First-principles data

Compound  Space group  System  Theory  Remark  Result
amorphous In-Ga-Zn-O (In:Ga:Zn = 3:1:1)  -  O atom (bonded to 3 In; 3.35 Å from the defect) at interstitial H (charge -1; as H on metal; nearest metals In at 2.0 Å, In at 2.0 Å, In at 2.8 Å, In at 2.9 Å and In at 3.0 Å)  r2SCAN  such values missed their lab check; a learned potential made the glass; usually not the lowest form at this charge; includes a lasting rearrangement of the glass  quadrupole coupling C_Q of ¹⁷O 5.30 MHz; field-gradient asymmetry η 0.33
single gas-phase pair of neutral La and W atoms  -  lowest state found, referenced to the free atoms  scalar-relativistic ωB97M-V  not checked against measurements; lacks spin-orbit coupling, which matters here  interaction energy (1.1 Å apart) 193.2 eV; interaction energy (1.2 Å apart) 122.2 eV; interaction energy (1.3 Å apart) 77.06 eV; interaction energy (1.4 Å apart) 47.50 eV; interaction energy (1.5 Å apart) 28.39 eV; interaction energy (1.6 Å apart) 16.12 eV
Ga2Se3 monolayer (α-In2Se3 prototype)  -  at +1% biaxial strain, uniform polarization reversal at fixed lattice, starting with the fourfold metal below and sixfold above, s is the path length over all atoms  r²SCAN+rVV10  not checked against measurements  height of the middle anion above the metals' mean at s = 1.99 Å 0.06 Å; height of the middle anion above the metals' mean at s = 2.33 Å 0.00 Å
amorphous SiO2 with 4.1 OH/nm²  -  reaction O-[C3H9Si]* + ZrCl4 → O-ZrCl3* + [C3H9Si]Cl at a full inhibitor layer of (dimethylamino)trimethylsilane (bound by SiMe3(NMe2) + H* → SiC3H9* + C2H7N; 2.8 per nm²), at a gas pressure of 10 Pa, in a 1.45 nm² simulation cell  transition-state theory on r²SCAN+rVV10  not checked against measurements; one patch of a glass that a learned potential made; the slab has a lower form; with estimated vibrations  log10 of the net rate per site in s⁻¹, ignoring competing reactions (150 °C) -15.5; log10 of the net rate per site in s⁻¹, ignoring competing reactions (250 °C) -12.8; log10 of the net rate per site in s⁻¹, ignoring competing reactions (350 °C) -10.9
clean ruthenium (0001) surface  -  reaction SiH2(NEt2)2 → C8H21N2Si* + H* (by C-H scission; SiH2(NEt2)2 = bis(diethylamino)silane) at a full inhibitor layer of (dimethylamino)trimethylsilane (bound by SiMe3(NMe2) → SiC5H14N* + ½ H2; 1.9 per nm²), at a gas pressure of 10 Pa, in a 1.57 nm² simulation cell  transition-state theory on rev-vdW-DF2//r²SCAN+rVV10  not checked against measurements; an unconfirmed saddle; the inhibitors move aside, over an unknown barrier; with estimated vibrations  Arrhenius activation energy of the reaction from the adsorbed state (250 °C) 0.72 eV; log10 of the rate constant of the reaction from the adsorbed state in s⁻¹ (250 °C) 4.5; log10 of the reverse rate constant in s⁻¹ (250 °C) 6.8; log10 of the reaction probability per collision (250 °C) -11.0
amorphous HfO2 between TiN(001) electrodes with 5.2 more O per nm²  -  N atom (bonded to 5 Ti at 2.01 to 2.12 Å; 3.0 Å from the defect's centre; 2.2 Å into the electrode from the electrode's outer plane) at F on N's site (in the electrode's outer plane) in a stack  LAK ΔSCF on r²SCAN geometries  atoms' shifts narrowly missed their lab check; one small model of the interface; the stack has a lower, rebuilt form; includes a wider rearrangement of the stack; atoms move off their sites  core-level N 1s binding energy (from the Fermi level, calibrated to one measured line) 396.57 eV; core-level N 1s binding-energy shift (relative to the mean line inside the electrode without the defect) -0.66 eV
gaseous SnMeI2  -  name: diiodo(methyl)tin  PBE0-D3(BJ)//ωB97X-D3(BJ)  not checked against measurements; probably a little low, as the bonds to iodine come out too short  vertical electron affinity 2.36 eV; anion vertical detachment energy 3.37 eV
single Pt atom on free-standing ML 1H-MoS2 with one empty S column  -  -  r²SCAN+rVV10  this method missed its lab check  binding energy (at its deepest site, against the free atom, positive if bound) 5.50 eV; energy relative to the free atom (at the transition state for passing through) -2.79 eV; energy relative to bulk Pt (at its deepest site) 0.61 eV; energy relative to bulk Pt (at the transition state for passing through) 3.32 eV; energy relative to an adatom on the pristine sheet (at its deepest site) -2.38 eV; energy relative to an adatom on the pristine sheet (at the transition state for passing through) 0.32 eV
monoclinic ZrO2(-111) hydroxylated to 4.5 bridged OH groups/nm²  -  surface Zr atom (bonded to 6 O; 1.4 Å below the adsorbate-free surface's top heavy atom) beside the adsorbed product of the step O-H* + O-Hf(C5H5)(NMe2)2* → (O)2Hf(C5H5)(NMe2)* + HNMe2 (earlier: HfCp(NMe2)3 binds at O-H and loses NMe2 as HNMe2), coverage = 0.75/nm2  r²SCAN ΔSCF on r²SCAN+rVV10 geometries  its lab check passed, but had no case like this; the product may have lower forms; less sure for a transition metal in a compound  core-level Zr 3d5/2 binding-energy shift (relative to the substrate's own line) 0.30 eV; initial-state part of the Zr 3d5/2 shift (relative to the substrate's own line) 0.23 eV; final-state (screening) part of the Zr 3d5/2 shift (relative to the substrate's own line) 0.07 eV
B-Nb2O5  #15  Gd atom occupying a Nb lattice site (Gd(Nb))  DD-RSH-CAM  -  zero phonon line (electron capture at charge -1) 2.98 eV; relaxation energy (electron capture at charge -1) 1.79 eV; mean phonon energy (electron capture at charge -1) 54 meV; lower bound on the Huang Rhys factor (electron capture at charge -1) 33.3; classical barrier to nonradiative capture (electron capture at charge -1) 0.20 eV; emission peak if radiative (electron capture at charge -1) 1.19 eV
I2(a) → 2 I(a) on WSi2(112) (tetragonal, Si termination)  -  -  harmonic transition-state theory on optB88-vdW//rev-vdW-DF2  the same calculation in rev-vdW-DF2 missed its lab check on barriers; the saddle is mainly another motion than the bond's breaking  log10 of the forward rate constant in s⁻¹ (200 °C) 11.9; log10 of the forward rate constant in s⁻¹ (300 °C) 12.0; log10 of the forward rate constant in s⁻¹ (400 °C) 12.0; log10 of the backward rate constant in s⁻¹ (300 °C, per site at unit coverages) -5.8; log10 of the reaction probability per collision from the gas (300 °C) 0.0
polar orthorhombic Hf0.5Zr0.5O2 (Pca2₁) with N on 3.12% of anion sites, charge-compensated by vacancies on 1.56% of O sites  -  fully relaxed (zero stress), one Hf16Zr16O61N2 SQS realization, single ferroelectric domain, Voigt axes 1 ∥ long lattice vector and 3 ∥ P counted from fluorite  LDA  not checked against measurements  piezoelectric constant d33 -2.1 pm/V; piezoelectric constant d31 -0.7 pm/V; piezoelectric constant d32 -2.3 pm/V; piezoelectric constant d15 -1.2 pm/V; piezoelectric constant d24 8.4 pm/V; piezoelectric constant d33,f of a clamped film (along c) -3.13 pm/V
underdense amorphous InGaZnO4 of density 5.24 g/cm³  -  O atom (bonded to 1 Ga and 3 Zn; 4.00 Å from the defect) at interstitial H (charge -1; as H on metal; nearest metals Ga at 1.6 Å, Ga at 1.8 Å, Ga at 2.6 Å, Zn at 2.7 Å and Zn at 3.4 Å)  HSE06 on r²SCAN geometries  such values missed their lab check; a learned potential made the glass; usually not the lowest form at this charge  quadrupole coupling C_Q of ¹⁷O 2.48 MHz
C49 TiSi2  -  geometry optimized at the r²SCAN level, axis convention a < c < b  LAK + Boltzmann transport with a constant mean free path  not checked against measurements  transverse orbital magnetoresistance Δρ/ρ (averaged over three axes, with field times mean free path at 100 T nm) 2.3 %; transverse orbital magnetoresistance Δρ/ρ (averaged over three axes, with field times mean free path at 1000 T nm) 59 %; longitudinal orbital magnetoresistance Δρ/ρ (averaged over three axes, with field times mean free path at 100 T nm) 1.5 %; longitudinal orbital magnetoresistance Δρ/ρ (averaged over three axes, with field times mean free path at 1000 T nm) 33 %
clean copper (111) surface  -  reaction MoO2Br2 → MoO2Br* + Br*, at a gas pressure of 10 Pa, in a 0.88 nm² simulation cell  transition-state theory on r²SCAN+rVV10  this method missed its lab check on sticking probabilities; a structure isn't fully relaxed; an unconfirmed saddle; with estimated vibrations  log10 of the prefactor of the reaction from the adsorbed state in s⁻¹ (250 °C) 12.3; log10 of the rate constant of the reaction from the adsorbed state in s⁻¹ (250 °C) 12.6; log10 of the reverse rate constant in s⁻¹ (250 °C) 8.1; log10 of the forward rate per site in s⁻¹, ignoring the reverse reaction (250 °C) 4.1
a-InZnO (In:Zn = 1:5)  -  metal atom (of those within 4 Å) whose 1s level changes most at interstitial H (charge +1)  LAK ΔSCF on r²SCAN geometries  not checked against measurements; a learned potential made the glass; without the cell's charged background, about 0.2 eV higher per unit of positive charge; most sites include a lasting rearrangement of the glass  core-level Zn 2p binding-energy shift (relative to its element's mean in the defect-free film, mean over 7 sites where that is Zn) 0.14 eV; core-level Zn 2p binding-energy shift (relative to its element's mean in the defect-free film, lowest of 7 sites where that is Zn) -0.10 eV; core-level Zn 2p binding-energy shift (relative to its element's mean in the defect-free film, highest of 7 sites where that is Zn) 0.57 eV
gas-phase reaction Ru(EtCp)Me(CO)2 + H2 → RuHMe(CO)2 + EtCpH  -  -  PBE0-D3(BJ)  -  magnitude of the transition state's imaginary frequency 1449 cm-1; H-H distance in the transition state (breaking bond) 1.105 Å; Ru-C distance in the transition state (breaking bond) 3.244 Å; C-H distance in the transition state (forming bond) 1.359 Å; Ru-H distance in the transition state (forming bond) 1.745 Å
dissociative electron attachment to gas-phase Si(SiH3)Cl yielding Cl⁻ and Si(SiH3)  -  -  ωB97M-V//ωB97X-D3(BJ)  not checked against measurements  thermochemical threshold energy at 0 K 0.82 eV
gaseous TiCpMe  -  name: (cyclopentadienyl)(methyl)titanium  binary-encounter-Bethe (BEB) theory on Hartree-Fock orbitals with an ωB97M-V threshold  not checked against measurements; Hartree-Fock's electronic state may differ from DFT's  peak total electron-impact ionization cross section 18.0 Å²; electron energy at the peak of the ionization cross section 72 eV
amorphous In-Ga-Zn-O (In:Ga:Zn = 2:1:1)  -  Ga atom (bonded to 4 O; 3.84 Å from the defect) at an O vacancy holding two H (charge +2; as one H on metal and a hydroxyl; the missing O was bonded to 1 In, 1 Ga and 1 Zn; nearest metals Ga at 1.8 Å, Zn at 2.1 Å, In at 2.1 Å, Ga at 3.0 Å and Zn at 3.6 Å)  r2SCAN  not checked against measurements; a learned potential made the glass; includes a lasting rearrangement of the glass; without the cell's charged background, about 0.2 eV higher per unit of positive charge; with the core hole its sign may differ  initial-state Ga 1s binding-energy shift (relative to its element's mean in the defect-free film) -0.05 eV; initial-state Ga 1s binding-energy shift (relative to the same atom without the defect) 0.11 eV
Mo3Si  #223  (211) face, outer planes as cut: Mo2Si2/Mo2/Mo2/Mo2Si2 at depths of 0.0/0.5/1.5/2.0 Å  RPBE//rev-vdW-DF2  not checked against measurements  surface energy (at mid-range chemical potentials) 2.7 J/m²
Ta(NH2)F2* + H* → Ta(NH2)F* + HF* on the N-terminated ε-TaN(10-11) surface  -  -  optB88-vdW//rev-vdW-DF2  the same calculation in rev-vdW-DF2 missed its lab check; freeing the products takes more than this barrier; a reactant or product has no intact minimum  activation barrier from the separately adsorbed reactants 2.76 eV
acetylacetone (enol) adsorbed on fluorinated rutile TiO2(110), with 5.2 terminal F and 5.2 bridging F per nm²  -  molecular adsorption, coverage 0.87 nm⁻²  rev-vdW-DF2//r²SCAN+rVV10  not checked against measurements; the gap nearly closes, so it's sensitive to the cell and method; depends on the slab's thickness; the surface is metastable, as it has a lower form  adsorption energy (negative if bound) -0.49 eV
clean (0001) face of Al2O3 in the alpha phase  -  C atom (bonded to 3 H and C; one of 6 alike) of intact adsorbed SiH2(NHtBu)2, coverage = 0.73/nm2  r²SCAN+rVV10  partly dissociated, with a bond stretched by over 18%; a bond of the surface opens  bond length C-H 1.09 Å; bond length C-C 1.53 Å; height above the adsorbate-free surface's top heavy atom 3.3 Å
gaseous In(OAc)  -  name: (acetato)indium  binary-encounter-Bethe (BEB) theory on Hartree-Fock orbitals with an ωB97M-V threshold  not checked against measurements  total electron-impact ionization cross section at 70 eV 10.6 Å²; total electron-impact ionization cross section at 100 eV 10.7 Å²; total electron-impact ionization cross section at 200 eV 9.10 Å²; total electron-impact ionization cross section at 500 eV 5.69 Å²; total electron-impact ionization cross section at 1000 eV 3.55 Å²
SiHCl* → SiCl* + H* on the Si-terminated NbSi2(10-12) surface  -  -  harmonic transition-state theory on r²SCAN+rVV10//rev-vdW-DF2  the same calculation in rev-vdW-DF2 missed its lab check on barriers  log10 of the forward rate constant in s⁻¹ (200 °C) 12.9; log10 of the forward rate constant in s⁻¹ (300 °C) 13.0; log10 of the forward rate constant in s⁻¹ (400 °C) 13.0; log10 of the backward rate constant in s⁻¹ (300 °C, per site at unit coverages) 8.7
thermal ALD of RuAl on Al-terminated RuAl(100) from Ru(C6H6)(chd), then AlH3(N(CH3)3)  -  doses: 10 Pa for 2 s then 100 Pa for 10 s, with 5 s purges, chd: 1,3-cyclohexadiene  a mean-field microkinetic model on optB88-vdW//rev-vdW-DF2 (worse than guessing on published processes)  this model missed its lab check; growth from the precursor alone may be false; the model has no sink for the precursor's carbon, so any that stays limits growth; some by-products' volatility is assumed; the cycles deposit an excess of the co-reactant's metal, off the film's composition, with solid Al4C3 favoured; the co-reactant alone keeps depositing its own metal  net Al growth per cycle (300 °C) 1300 atoms/nm²; net Ru growth per cycle (300 °C) 0.76 atoms/nm²
reaction Rh(EtCp)(cod)* + H* → Rh(cod)* + EtCpH* on Rh(211)  -  EtCpH: 1-ethylcyclopentadiene, cod: 1,5-cyclooctadiene  rev-vdW-DF2  this method puts whole depositions too far uphill  reaction energy (each species adsorbed separately) -1.38 eV
a 2-atom Co cluster on bare TaC(100)  -  lowest form found, unreacted with the surface  r²SCAN+rVV10  this method missed its lab check; its magnetic state differs between methods  binding energy per atom against isolated adatoms (positive if bound) 0.62 eV; energy to detach one atom as an isolated adatom 1.24 eV; binding energy per atom against free atoms (positive if bound) 3.60 eV
interstitial Ru atom in phosphosilicate glass with P/Si ratio 1/8  -  charge 0 e, most stable site in each amorphous cell, cell-averaged  r2SCAN  this method missed its lab check; the glass is a bond-switching model  distance from Ru to its nearest atom 1.94 Å
O vacancy near the SiO2/Si3N4 interface  -  at a depth of 4.0 Å in amorphous SiO2 from interface 1, 2-fold coordinated by Si  TASK  one site in one model; shallow levels aren't counted  stable charge across the gap of amorphous Si3N4 0.00 e
a-InZnO (In:Zn = 1:3)  -  Zn atom (bonded to 4 O; 2.46 Å from the defect) at interstitial H (charge -1; as H on metal; nearest metals Zn at 1.6 Å, Zn at 1.8 Å, Zn at 1.8 Å, Zn at 2.5 Å and Zn at 3.3 Å)  r2SCAN  not checked against measurements; a learned potential made the glass; usually not the lowest form at this charge; without the cell's charged background, about 0.2 eV higher per unit of positive charge; with the core hole its sign may differ  initial-state Zn 1s binding-energy shift (relative to its element's mean in the defect-free film) -0.22 eV; initial-state Zn 1s binding-energy shift (relative to the same atom without the defect) 0.02 eV